C8H12CaN2O8 in P21/c by r2SCAN+rVV10 → electrons per atom (filled shells, C 2p) 2.3, band centre from the valence band top (filled shells, C 2p) -5.55 eV, electrons per atom (filled shells, O 2p) 4.8, band centre from the valence band top (filled shells, O 2p) -3.11 eV, electrons per atom (filled shells, N 2p) 3.1, band centre from the valence band top (filled shells, N 2p) -4.68 eV
Mn2Pd6B in Fm-3m by r2SCAN → absorption of a small sphere in water (400 to 700 nm) 16 μm²/μm³, absorption of a small sphere in water (700 to 1350 nm) 4.4 μm²/μm³
BaIr2Zn2B in P4/mmm by r2SCAN → elastic constant (C11) 314 GPa, elastic constant (C12) 82.0 GPa, elastic constant (C13) 36.0 GPa, elastic constant (C33) 122 GPa, elastic constant (C44) 60.8 GPa, elastic constant (C66) 83.0 GPa
Zr2Co5B4 in Fmmm by r2SCAN → computed band gap 0.00 eV
ytterbium(III) bromide in C2/m by r2SCAN+rVV10 → volume 32.8 Å³/atom
BaInSn2 in Pnma by r2SCAN → quadrupole coupling size (In) 79.3 MHz, highest NQR line (In) 12.3 MHz
C9H10BrIO in P-1 by r2SCAN+rVV10 → mean Bader charge (C) 0.01 e, mean Bader charge (H) 0.04 e, mean Bader charge (O) -1.07 e, mean Bader charge (I) 1.04 e, mean Bader charge (Br) -0.50 e
Ba4PdTeI2 in P2/m by r2SCAN+rVV10 → mean Bader basin volume (Ba) 31.2 Å³, mean Bader basin volume (Pd) 46.4 Å³, mean Bader basin volume (Te) 53.8 Å³, mean Bader basin volume (I) 54.7 Å³
HfRu3B in Pm-3m by r2SCAN → field gradient Vzz (Hf) 0.00 ×10²¹ V/m², field gradient Vzz (Ru) -9.00 ×10²¹ V/m², field gradient's asymmetry (Ru) 0.00, quadrupole coupling size (Ru) 100 MHz, highest NQR line (Ru) 30.0 MHz, field gradient Vzz (B) 0.00 ×10²¹ V/m²
TaNbTe4 in P1 by HSE06 → computed band gap with spin-orbit coupling 0.00 eV
K3CdNi2F9 in P-3m1 by r2SCAN+U → electrons per atom (filled shells, K 3p) 6.0, band centre from the valence band top (filled shells, K 3p) -10.75 eV, electrons per atom (filled shells, Cd 4d) 9.9, band centre from the valence band top (filled shells, Cd 4d) -5.41 eV, electrons per atom (filled shells, Ni 3d) 8.1, band centre from the valence band top (filled shells, Ni 3d) -1.34 eV
YNiSn in P-62m by r2SCAN → shear modulus 58.7 GPa, Young's modulus 148 GPa, Poisson ratio 0.26, density 7.43 g/cm³, hydrostatic bulk modulus 101 GPa, universal anisotropy index 0.26